Calculated properties

Ba₂H₃I (P3̄m1, trigonal); r2SCANh; net spin moment 0.00 μB per atom